Calculated properties

When w-Al0.67Sc0.33N:Lu with Lu at 4.17% of cation sites (stress-free, one quasi-random Al30Sc16Lu2N48 cell) is calculated with r2SCAN+rVV10, the volume/cation is 23.43 Å^3, the axial ratio is 1.518 and the average internal structural parameter u is 0.3980. When the surface reaction CH2CC(ad) → CH2(ad) + C2(ad) on Si-terminated TiSi2(021) (C49 phase, axis order a < c < b) is calculated with rev-vdW-DF2 (remark: this method missed its lab check), the transition-state energy relative to the adsorbed reactant is 1.14 eV. We ran ωB97M-V/SMD//B3LYP-D4 with no outer waters on [Bi(OH)3](aq) (trigonal pyramidal, singlet) and found that its smallest Bi–O(hydroxide) Wiberg bond index (WBI) is 0.66 and its largest Bi–O(hydroxo) Wiberg bond index is 0.68. We ran binary-encounter-Bethe (BEB) theory on Hartree-Fock orbitals with an ωB97M-V threshold on gaseous Ti(SH)3 (name: tris(sulfanyl)titanium) (remark: not checked against measurements; its ionization threshold is unsure; Hartree-Fock's electronic state may differ from DFT's) and found that its total electron-impact ionization cross section at the peak is 15.5 Å² and its electron energy at the ionization cross section maximum is 62 eV. We ran r2SCAN on r2SCAN+rVV10 geometries on a surface Ir atom (bonded to 9 Ir, and to F of the adsorbate; level with the adsorbate-free surface's top heavy atom; one of 2 alike) beside the adsorbed product of the step WF5* → WF4* + F* (earlier: WF6 dissociates at its bond to F) on clean Ir(111) (coverage 0.98 per nm²) (remark: the product may have lower forms) and found that its Q_Bader of Ir (ground state) is 0.32 e and its Bader charge on Ir in the core-hole state, including the charge of the hole is 0.13 e. When molybdenum dichloride [Cmce, No. 64] is calculated with RPBE//rev-vdW-DF2 (remark: not checked against measurements), the heat of formation is -0.90 eV per atom. Measurements on it find a formation enthalpy of -288.4 kJ/mol, or -0.9964 eV/atom (298 K). When interstitial O in HfZrO4 [Pc] (polar orthorhombic phase, Hf and Zr in alternate (001) planes, charge -1, spin 1/2, about C1 symmetry, nucleus: O with 1 O at 2.00 Å, 2 Zr at 2.07 to 2.09 Å and 1 Hf at 2.33 Å, part of the defect, 2.0 Å from the atom with the most spin) is calculated with PBEsol on HSE06 geometries (remark: this charge is never the stable one), the isotropic hyperfine interaction with the oxygen-17 nucleus is -62.8 MHz, the oxygen-17 anisotropic hyperfine constant b, defined by A∥ = a + 2b is -57.4 MHz, the oxygen-17 quadrupole coupling constant (QCC) is -5.84 MHz and the ∫(ρ↑ − ρ↓) dV over the atom's Voronoi cell is 0.364 electrons. When Li-Si co-doped wurtzite AlN with 4.17% Li and 8.33% Si on the cation sites (stress-free, one quasi-random Al42Si4Li2N48 cell) is calculated with r2SCAN, the static k value perpendicular to the c-axis at fixed strain is 7.92 and the ε_33^S (static) is 9.36.